When ordered Sn₀.₇₅Si₀.₂₅O₂ (Cmmm) (under uniaxial strain of +3% in the [001] direction, other dimensions fixed) is calculated with PBE, the lowest zone-center optical phonon frequency (negative if imaginary) is 121.3 cm⁻¹.
When MnSiF₆ (P4/mmm) is calculated with rev-vdW-DF2, the crystal density is 2.802 g/cm³, the average nearest-neighbor distance ⟨d_NN⟩ is 1.802 Å, the unit-cell parameter a is 3.802 Å, the lattice parameter c is 8.080 Å and the Mn-site bond length averaged over the 4 nearest neighbours is 1.901 Å.
When Sc₄Ga₃N₇ (Cm) is calculated with r2SCAN (remark: doubtful: it includes the strain energy of another functional's geometry), the E_form is -1.30 eV/atom.
We ran PBE+D3(BJ) on SnTaSe₂Te₂ (Cm) and found that its E_form is -0.33 eV/atom.